First-principles data

Calculations on hcp Sn in P63/mmc with PET-MAD-S 1.6 (machine-learned potential) yield a total energy relative to the beta-tin structure of 111.7 meV per atom.